| crystal | symmetry | functional | result |
|---|---|---|---|
| AuBiPb | P3m1 | PET-OMat-S (machine-learned potential) | shear modulus (Hill average) 4.81 GPa; Young's modulus (Hill average) 13.64 GPa; elastic constant C11 39.65 GPa; elastic constant C12 23.84 GPa; elastic constant C13 22.06 GPa; elastic constant C33 36.46 GPa |
| Ag2InAlO4 | P-3m1 | r2SCAN | mean electron effective mass 0.38 m_e |